Formula  Space group  System  Method  Remark  Result
CuS3Ta  Pnma  -  r²SCAN  -  heat of formation -0.92 eV/atom
perovskite CaS3Zr  Pnma  -  HSE06  -  theoretical VBM–CBM gap 2.03 eV
Fe3Ge2Zr (10-1) surface  P21/m  -  r²SCAN  -  surface energy σ 1.54 J m-2
HfP2Sr  R-3m  -  r²SCAN  without scattering by electrons; metallic, and in good metals electrons carry most of the heat; the lattice part leaves out scattering by electrons, so may be too high  κe at 300 K (Wiedemann–Franz, PBEsol) 23.00 W m-1 K-1; r2SCAN phonon thermal conductivity in the a direction at 300 K from Boltzmann transport theory 8.45 W m-1 K-1; κph(300 K) parallel to b from the Peierls–Boltzmann equation at the r²SCAN level 8.45 W m-1 K-1; lattice thermal conductivity along the c axis at 300 K (BTE, r2SCAN) 6.01 W m-1 K-1; r2SCAN-BTE orientationally averaged lattice thermal conductivity at 300 K in the isotopically pure limit 7.76 W m-1 K-1; max. principal κL (300 K, BTE, r2SCAN) 8.45 W m-1 K-1
Ti4TaOs  C2/m  (10-1) surface  r²SCAN  -  vacuum work function 3.44 eV
V6AlGe  Pm-3  (111) surface  r²SCAN  -  surface energy σ 2.30 J m-2
AlIn2N3  Cmc21  -  r²SCANh  -  heat of formation -0.61 eV/atom
Fe6Ga5  C2/m  -  r²SCAN  -  shear modulus G 66 GPa; Young's modulus E 171 GPa
BaPd5Ge3  Cmcm  -  r²SCAN  -  net magnetic moment μ 0.00 μ_B/atom
O7Si2Tl6  P-3  -  r²SCAN  -  volume 21.7 A^3/atom
ZnAl10O16  R3m  (0001) surface  r²SCAN  -  surface energy σ 1.25 J m-2
ClCs3S (010) surface  Pnma  -  r²SCAN  -  surface energy σ 0.14 J m-2